Computed values

* V2GaN (space group R-3m): r2SCAN density of states at the Fermi energy 0.62 per eV per atom
* BaFeIrO6 (space group P312): r²SCAN+U density of states at the Fermi energy 0.14 per eV per atom
* CaVB4 (space group P6/mmm): r2SCAN density of states at the Fermi energy 0.39 per eV per atom
* NbPd6In (space group P4/mmm): r2SCAN density of states at the Fermi energy 0.16 per eV per atom
* ScRh3O6 (space group Cmmm): r2SCAN density of states at the Fermi energy 0.36 per eV per atom
* Pd4PtZn5 (space group P4/mmm): r2SCAN density of states at the Fermi energy 0.20 per eV per atom
* YMg12 (space group I4/mmm): r2SCAN density of states at the Fermi energy 0.38 per eV per atom
* HfZn2Al (space group P4/mmm): r2SCAN density of states at the Fermi energy 0.27 per eV per atom
* Mn2TaAl (space group P4/mmm): r2SCAN density of states at the Fermi energy 0.44 per eV per atom
* La8Bi4SbTe3 (space group R-3m): r²SCAN+rVV10 density of states at the Fermi energy 0.43 per eV per atom
* Sr3Ir4Ga4 (space group I-43m): r2SCAN density of states at the Fermi energy 0.50 per eV per atom
* TaAlGe (space group C2/c): r2SCAN density of states at the Fermi energy 0.30 per eV per atom
* Y10Si3Sb3 (space group P-62m): r2SCAN density of states at the Fermi energy 0.62 per eV per atom
* La4PtTe2S (space group P2/m): r²SCAN+rVV10 density of states at the Fermi energy 0.58 per eV per atom
* CeGdAs (space group I4/mmm): r2SCAN density of states at the Fermi energy 1.00 per eV per atom
* Zr6RhN (space group P-1): r2SCAN density of states at the Fermi energy 0.68 per eV per atom
* La6P3Se2S (space group C2/m): r²SCAN+rVV10 density of states at the Fermi energy 0.40 per eV per atom
* LaRuZn11 (space group C2/m): r2SCAN density of states at the Fermi energy 0.36 per eV per atom
* YRhCuSi2 (space group I-4m2): r2SCAN density of states at the Fermi energy 0.60 per eV per atom
* AuSb2P (space group Pmm2): r2SCAN density of states at the Fermi energy 0.29 per eV per atom
* InSn3 (space group Immm): r2SCAN density of states at the Fermi energy 0.41 per eV per atom
* Ti3Co2Al (space group P4/mmm): r2SCAN density of states at the Fermi energy 0.56 per eV per atom
* ZrRhCuAl (space group F-43m): r2SCAN density of states at the Fermi energy 0.64 per eV per atom
* Ca2Ni3 (space group Cmce): r2SCAN density of states at the Fermi energy 0.49 per eV per atom
* ScHf (space group R-3m): r2SCAN density of states at the Fermi energy 1.02 per eV per atom
* Ti3Ni2Si3 (space group Cmcm): r2SCAN density of states at the Fermi energy 0.54 per eV per atom
* CaMn8S16 (space group P-3m1): r²SCAN+rVV10 density of states at the Fermi energy 0.26 per eV per atom
* ZrNbNi6 (space group P-6m2): r2SCAN density of states at the Fermi energy 0.54 per eV per atom
* Sc4Bi2AsTe (space group P2/m): r²SCAN+rVV10 density of states at the Fermi energy 0.33 per eV per atom
* kagome FeSn (space group P6/mmm): r2SCAN density of states at the Fermi energy 0.45 per eV per atom
* TiP2 (space group Pnma): r2SCAN density of states at the Fermi energy 0.20 per eV per atom
* Y2Pd3AuGe4 (space group P-4m2): r2SCAN density of states at the Fermi energy 0.37 per eV per atom